Within rev-vdW-DF2, Sn on the Co sublattice at the coincidence-matched interface of Si-terminated CoSi2(111) and bilayer graphene (solute coverage of one atom per 1.10 nm², surface unit cells matched 3:7, relative rotation 10.9°, 0.1% and 0.1% strain on graphene) (remark: the same calculation in r2SCAN missed its lab check; an idealized interface, with no sites tried inside the graphene) is found to have a Δ(2γ_int) per solute atom in the Rice-Wang model, solute on the CoSi2 fracture surface (negative = embrittling) of -0.37 eV. Within HSE06 on r2SCAN+rVV10 geometries, Ba-doped Sr5Ti4O13 (Ruddlesden-Popper phase, 4 Sr replaced per 2 formula units) (lowest-energy configuration found, zero stress, space group Fmm2) (remark: not checked against measurements) is found to have a calculated band gap of 3.29 eV. Within RPBE//rev-vdW-DF2, the elementary step *CH3CH2I → *CH2CH2I + *H on Ru(0001) in the presence of 1.9 adsorbed MeCp per nm² (1.59 nm² surface supercell) (remark: an adsorbed state may be short-lived; the saddle is mainly another motion than the bond's breaking; further bonds break past the saddle; the top lies below the separated reactants or products) is found to have a transition-state energy relative to the separately adsorbed products of -0.29 eV. a shorted FeCAP made of (001)-oriented Pca21 Hf0.5Zr0.5O2 and (111)-oriented, titanium-terminated TiN electrodes (8 cation planes thick, ordered alloy, rock-salt TiN strained to fit the film, single domain, polarization counted from cubic fluorite, with Si in place of all the outermost cations at its top interface, polarized away from the top interface) was studied in PBEsol with a finer k-mesh on r2SCAN+rVV10 geometries (remark: the same calculation in HSE06 missed its lab check; an interface reacted; the film became distorted at an interface), where its electron barrier height for polarization directed away from the interface equals 1.37 eV, its Φ_n (P pointing toward the interface) equals 0.24 eV, its E_F − E_V at the interface that the polarisation points away from equals 2.67 eV and its p-type Schottky barrier with polarisation pointing towards the interface equals 3.80 eV. Within ωB97M-V//ωB97X-D3(BJ), the gas-phase abstraction Ni(dmap)2 + CH3 → Ni(CH3N(CH3)CH2CH(CH2)O)(dmap) + CH4 (dmap: 1-dimethylamino-2-propoxide) (remark: this method missed its lab check on activation energies) is found to have a ΔH‡(298 K) relative to separated reactants on the doublet surface of 53.3 kJ mol⁻¹. Ga on Al's site next to Li on Al's site in wurtzite AlN (P63mc) (charge 0, spin 1, about Cs symmetry, nucleus: Al with 4 N at 1.87 to 1.91 Å, 4.62 Å from the atom with the most spin, mean of 2 alike) was studied in DD-PBE0 on HSE06 geometries, where its ²⁷Al quadrupolar coupling constant equals 5.17 MHz and its local spin population from Voronoi analysis equals -0.003 electrons. Within r2SCAN with semicore states, a Zn atom (bonded to 4 O at 1.92 to 2.05 Å) in amorphous In-Zn mixed oxide with a molar In-to-Zn ratio of 1:2 (melt-quench model no. 6, without defects) (remark: such values missed their lab check; a learned potential made the glass; the sign means little, as η is near 1) is found to have a C_Q(⁶⁷Zn) of -17.3 MHz. S on Si's site near the interface of SiO2 on Si(001) (model 3) (3.7 Å into the Si from interface 1) was studied in r²SCAN (remark: one site in one model; the same calculation in HSE06 missed its lab check), where its +1/0 trap level above the silicon valence band edge equals 0.48 eV.